DFT results

DD-RSH-CAM predicts that Al-site Sn in InAl3P4 (P-43m) (chemically ordered alloy) has a shortest Sn–P separation, defect charge 0 of 2.56 Å and a Δr(Sn) from the lattice site, q = 0 of 0.08 Å.